Computed values

| crystal | space group | method | result | experiment |
|---|---|---|---|---|
| tetragonal Y4Si2O7S3 | I41/amd | hybrid DFT (HSE06) | clamped-ion dielectric permittivity ε(∞) 4.56; refr. index 2.14; linear birefringence 0.002; below-gap reflectance 0.131; α_e 30.1 Å³ per formula unit | - |
| monoclinic La2MnTiS6 | P21/c | r2SCAN and HSE06 | clamped-ion dielectric permittivity ε(∞) 8.46; lattice contribution to the permittivity ε_latt 40.3; refr. index 2.91; linear birefringence 0.107; below-gap reflectance 0.238; α_e 36.7 Å³ per formula unit | - |
| Ga2SbP | I-42d | hybrid DFT (HSE06) | clamped-ion dielectric permittivity ε(∞) 11.4; refr. index 3.38; linear birefringence 0.001; below-gap reflectance 0.295; α_e 17.9 Å³ per formula unit | - |
| monoclinic KSH | P21/m | hybrid DFT (HSE06) | clamped-ion dielectric permittivity ε(∞) 2.66; refr. index 1.63; linear birefringence 0.059; below-gap reflectance 0.058; α_e 5.91 Å³ per formula unit | - |
| tetragonal Ca2TeF2 | I4/mmm | DFT (r2SCAN) | clamped-ion dielectric permittivity ε(∞) 4.57; lattice contribution to the permittivity ε_latt 9.41; refr. index 2.14; linear birefringence 0.333; below-gap reflectance 0.131; α_e 12.6 Å³ per formula unit | - |
| laffittite (AgHgAsS3) | - | DFT (r2SCAN) | clamped-ion dielectric permittivity ε(∞) 8.17; lattice contribution to the permittivity ε_latt 12.7; refr. index 2.86; linear birefringence 0.262; below-gap reflectance 0.232; α_e 22.9 Å³ per formula unit | - |
| euclase (BeAlSiO4(OH)) | - | DFT (r2SCAN) | clamped-ion dielectric permittivity ε(∞) 2.74; lattice contribution to the permittivity ε_latt 3.78; refr. index 1.65; linear birefringence 0.019; below-gap reflectance 0.061; α_e 6.83 Å³ per formula unit | refractive index 1.66 (euclase, at 589 nm), size of the birefringence 0.02 (euclase, at 589 nm, natural mineral) |
| orthorhombic Ba2FeInO5 | Imma | hybrid DFT (HSE06) | clamped-ion dielectric permittivity ε(∞) 4.07; refr. index 2.02; linear birefringence 0.029; below-gap reflectance 0.114; α_e 17.3 Å³ per formula unit | - |
| orthorhombic Al5As3Se3 | Pmm2 | DFT (r2SCAN) | clamped-ion dielectric permittivity ε(∞) 6.66; lattice contribution to the permittivity ε_latt 2.43; refr. index 2.58; linear birefringence 0.027; below-gap reflectance 0.195; α_e 41.3 Å³ per formula unit | - |
| rhombohedral Cr3RhS6 | R-3 | hybrid DFT (HSE06) | clamped-ion dielectric permittivity ε(∞) 11.9; refr. index 3.45; linear birefringence 0.189; below-gap reflectance 0.303; α_e 32.0 Å³ per formula unit | - |
| SrCa4Se5 | C2/m | hybrid DFT (HSE06) | clamped-ion dielectric permittivity ε(∞) 4.90; refr. index 2.21; linear birefringence 0.004; below-gap reflectance 0.143; α_e 36.0 Å³ per formula unit | - |
| monoclinic Ca2ZnFeSi4O12 | C2 | r2SCAN+U and HSE06 | clamped-ion dielectric permittivity ε(∞) 2.97; lattice contribution to the permittivity ε_latt 6.26; refr. index 1.72; linear birefringence 0.032; below-gap reflectance 0.071; α_e 21.2 Å³ per formula unit | - |
| hexagonal FeInO3 | - | hybrid DFT (HSE06) | clamped-ion dielectric permittivity ε(∞) 4.74; refr. index 2.18; linear birefringence 0.008; below-gap reflectance 0.137; α_e 7.83 Å³ per formula unit | - |
| orthorhombic Zn3Ti2O7 | Cmc21 | DFT (r2SCAN) | clamped-ion dielectric permittivity ε(∞) 5.74; lattice contribution to the permittivity ε_latt 60.8; refr. index 2.40; linear birefringence 0.036; below-gap reflectance 0.169; α_e 17.9 Å³ per formula unit | - |
| hexagonal LiBH4 | P63mc | hybrid DFT (HSE06) | clamped-ion dielectric permittivity ε(∞) 2.34; refr. index 1.53; linear birefringence 0.034; below-gap reflectance 0.044; α_e 4.03 Å³ per formula unit | - |
| YInV2O8 | I-4m2 | hybrid DFT (HSE06) | clamped-ion dielectric permittivity ε(∞) 4.03; refr. index 2.01; linear birefringence 0.152; below-gap reflectance 0.112; α_e 18.4 Å³ per formula unit | - |